First-principles data

1. polar orthorhombic (Pca21) Hf₀.₅Zr₀.₅O₂ with Ba on 6.25% of the cation sites and W on 6.25% of the cation sites, stress-free, one Hf₁₄Zr₁₄Ba₂W₂O₆₄ SQS, monodomain, 1 = long axis, 3 = polarization direction with fluorite as the nonpolar reference: PBEsol (remark: not checked against measurements) effective piezoelectric coefficient d33,f of a clamped film along c -5.82 pm/V